* amorphous In-Ga-Zn oxide (In:Ga:Zn = 5:1:3), O atom (neighbours Ga at 1.82 Å (which has 3 O), In at 2.08 Å (5 O), In at 2.19 Å (6 O); 2.92 Å from the defect) at an O vacancy (charge +1; the missing O was bonded to 1 In, 1 Ga and 1 Zn; nearest metals Ga at 1.6 Å, Zn at 1.7 Å, In at 2.3 Å, Zn at 3.4 Å and In at 3.5 Å): HSE06 on r²SCAN geometries (remark: not checked against measurements; a learned potential made the glass; it may ionize in a larger cell; this form is never the stable one in HSE06) ¹⁷O isotropic hyperfine coupling constant -55.8 MHz, ¹⁷O hyperfine coupling A_xx (smallest-magnitude principal value) -43.5 MHz, intermediate-magnitude principal value of the ¹⁷O hyperfine tensor -44.2 MHz, ¹⁷O hyperfine principal value (largest in magnitude) -79.7 MHz
* electron-induced dipolar dissociation of gaseous CHF₂I into I⁻ and CHF₂⁺: ωB97M-V//ωB97X-D3(BJ) (remark: not checked against measurements) thermochemical onset at 0 K 7.86 eV
* orthorhombic HfO₂ (space group Pca2₁), zirconium-on-hafnium substitution (Zr_{Hf}), growth conditions chosen to minimise the dopant's formation energy, chemical potentials of -0.41 eV (Zr) and -0.51 eV (Hf) referenced to the elements: r²SCAN with HSE06 band edges (remark: not checked against measurements) charge-state 0 formation energy (E_F at the VB maximum) 0.06 eV, charge-state -1 formation energy (E_F at the VB maximum) 5.55 eV, charge-state -2 formation energy (E_F at the VB maximum) 11.09 eV, charge-state -3 formation energy (E_F at the VB maximum) 16.56 eV, charge-state -4 formation energy (E_F at the VB maximum) 21.98 eV, ΔH_f (E_F = E_VBM + E_g/2) 0.06 eV
* hydroxylated alpha-Al₂O₃ (0001) surface with 15.3 bridging OH groups per square nanometre, reaction O-H* + Ir(acac)3 → O-Ir(acac)2* + Hacac (first ligand exchange), in-plane supercell area 1.37 nm²: r²SCAN+rVV10 (remark: this method missed its lab check on barriers; a higher saddle may lie on the way; crowded by its periodic images) transition-state energy relative to the adsorbed state 1.33 eV, reverse barrier from the adsorbed products 0.02 eV
* a-SiO₂ (4.1 OH/nm²), bis(ethylcyclopentadienyl)ruthenium adsorbed on a full inhibitor layer of butylphosphonic acid (bound by BuPO3H2 + OH* → PC4H10O3* + H2O; 3.4 per nm²), in-plane cell area 1.45 nm²: transition-state theory on HSE06-D3(BJ)//r²SCAN+rVV10 (remark: not checked against measurements; one patch of a glass that a learned potential made; the slab has a lower form; with estimated vibrations) Arrhenius activation energy E_a,des for desorption of the intact molecule, T = 250 °C 0.64 eV, decadic logarithm of the molecular desorption rate constant in s⁻¹ at 150 °C 10.6, decadic logarithm of the molecular desorption rate constant in s⁻¹ at 250 °C 12.1, decadic logarithm of the molecular desorption rate constant in s⁻¹ at 350 °C 13.1
* amorphous In-Zn-O with In:Zn = 1:2, O atom (bonded to 1 In and 3 Zn; 2.86 Å from the defect) at interstitial H (charge +1; as a hydroxyl; nearest metals Zn at 2.4 Å, Zn at 2.6 Å, Zn at 2.6 Å, Zn at 2.6 Å and Zn at 2.7 Å): HSE06 on r²SCAN geometries (remark: such values missed their lab check; a learned potential made the glass; the structure isn't a minimum in HSE06) ¹⁷O NMR quadrupolar coupling parameter C_Q -2.12 MHz
* splitting of chemisorbed WO(OH)Cl₂ into adsorbed WO₂Cl₂ and a hydrogen adatom on Si-terminated WSi₂(112) with the tetragonal structure: RPBE//rev-vdW-DF2 (remark: the surface itself rearranges) E_TS − E_IS, with the adsorbed reactant as initial state 0.71 eV
* clean (110) surface of tungsten, reaction MoO2Cl2 → MoO2Cl* + Cl* at a full inhibitor layer of butylphosphonic acid (bound by BuPO3H2 → PC4H10O3* + ½ H2; 5.4 per nm²), less one molecule per cell,, in-plane cell area 1.48 nm²: rev-vdW-DF2//r²SCAN+rVV10 (remark: not checked against measurements; other bonds change too; the inhibitors move aside, over an unknown barrier; the reference layer relaxed to a lower form) reaction energy from the separated reactants to the adsorbed products -2.13 eV
* MoO₂Cl₂* + H* → MoO₂Cl* + HCl* over Mo(321) at an H precoverage of 10.8 per nm², slab cell with a surface area of 1.11 nm²: optB88-vdW//rev-vdW-DF2 (remark: the same calculation in rev-vdW-DF2 missed its lab check on clean surfaces' barriers; a pose with a barely broken bond is lower; an adsorbed state may be short-lived; it may split as it lands; the layer rearranges into a higher form than its reference, and a lower one may exist; only an estimate, as no saddle converged) E_TS − E_IS, with the reactants adsorbed separately as the initial state 1.93 eV
* isolated In⁰–Hg⁰ atom pair, lowest potential curve found, separated-atom asymptote set to zero: scalar-relativistic LDA (remark: not checked against measurements) interatomic potential energy U(r) at r = 0.4 Å 8541.1 eV, interatomic potential energy U(r) at r = 0.45 Å 5959.4 eV, interatomic potential energy U(r) at r = 0.5 Å 4303.2 eV, interatomic potential energy U(r) at r = 0.6 Å 2406.2 eV, interatomic potential energy U(r) at r = 0.7 Å 1390.3 eV, interatomic potential energy U(r) at r = 0.8 Å 826.1 eV
* gas-phase reaction Al(N(CH3)2)2(MeCp) → Al(N(CH3)2)(CH3N)(MeCp) + CH3: CCSD(T)//PBE0-D3(BJ) (remark: not checked against measurements) ΔH_rxn at 298 K 344.2 kJ mol⁻¹
* gas-phase reaction AlCl2(dmp) → AlCl2 + dmp, dmp: 3-dimethylaminopropyl: PBE0-D3(BJ) Al-L bond length in the reactant (L = leaving ligand, bound through C) 1.965 Å, Al-L bond length in the reactant (L = leaving ligand, bound through N) 2.034 Å, sum of Wiberg-Mayer bond orders to the leaving ligand 1.14, sum of Bader atomic charges over the leaving ligand in the reactant -0.71 e, vertical bond dissociation energy, electronic energy only 520 kJ mol⁻¹